Calculated properties

r2SCAN gives Cl at the coincidence interface of Ir(111) with Si-terminated 3C-SiC(111) (most stable site, one solute atom per 0.77 nm², matched at 4:3 surface cells, rotated by 30°, SiC strained by 1.9% and 1.9%) (remark: an idealized interface, with no sites tried inside the SiC) a shortest Cl-Si distance from the solute of 2.14 Å, a shortest Cl-Ir distance from the solute of 2.32 Å, a shortest Cl-C distance from the solute of 2.94 Å, a Bader charge of the Cl solute of -0.63 e, a Hirshfeld magnetic moment of the Cl solute of 0.00 μB and a Voronoi volume of the Cl solute of 16.2 Å³.